Calculated properties

[r²SCAN+SOC] (110)-oriented Ba2As surface [Fm-3m, #225], film thickness 10.9 Å: work function = 2.38 eV
[DFT-PBEsol] HfNb3Mo2N6 [P3m1, #156]: elastic constant C33 = 602.1 GPa, elastic constant C44 = 133.5 GPa, Poisson's ratio (Hill average) = 0.288
[DFT-HSE06] TiCrIr6 [P-6m2, #187], Ni_Ir center (site 2 of 2), 1/18 substitution: substitution energy = 0.77 eV
[DFT-PBEsol] Sc4Au2CuGa [R-3m], (11-20) surface, 7.0 Å film: density of states within about 0.2 eV of the Fermi level = 0.834 states/eV per atom
[DFT-PBEsol] Zn2Ga2Al3 [C2/m], (100) surface, 11.4 Å film: density of states within about 0.2 eV of the Fermi level = 0.386 states/eV per atom
[DFT-r2SCAN] BaRh2B2 [I4/mmm, #139], B_i^0 center, 25-atom supercell, referenced to the pure elements: formation energy = 1.08 eV
[DFT-HSE06] AgGaSTe [Cc, #9]: volume = 26.0 Å³/atom
[DFT-r2SCAN] Cd5ZnSeTe5 [Cm], neutral Cu interstitial, 36-atom cell, from the pure elements: formation energy = 1.79 eV
[r²SCAN+D3(BJ)] MnTa2S6 [C2/m, #12], nanosheet, 1-layer-thick film: density of states within about 0.2 eV of the Fermi level = 0.292 states/eV per atom, spin polarisation near the Fermi level = -56.87 %, largest spin moment on one atom = 2.010 μB
[DFT (LDA)] theta-Al2O3 [C2/m], H substituting for O (site 1 of 3), 4.17% H: net spin moment of the cell = 1 μB, largest spin moment on one atom = 0.613 μB
[DFT-r2SCAN] (100)-oriented Ta3WMo2 surface [Cmmm, #65], film thickness 6.9 Å (remark: doubtful): density of states within about 0.2 eV of the Fermi level = 1.077 states/eV per atom
[PBEsol+DMFT] (11-20)-oriented CoPtNi5 surface [R3m, #160], film thickness 3.8 Å: theoretical band gap = 0.00 eV
[HISS] Zr6MnSn2 [P-62m, #189]: theoretical band gap = 0.00 eV
[AM05] Sr4GeSeI2 [P2/m, #10], V_Se^0 center, 32-atom supercell, referenced to the pure elements (remark: doubtful: it includes the strain energy of another functional's geometry): formation energy = 4.87 eV
[DFT (LDA)] InAlS2 [I4/mcm, #140]: density of states within about 0.2 eV of the Fermi level = 0.054 states/eV per atom
[DFT-HSE06] (110)-oriented Ag2In3Sn2 surface [C2/m, #12], film thickness 8.4 Å: theoretical band gap = 0.00 eV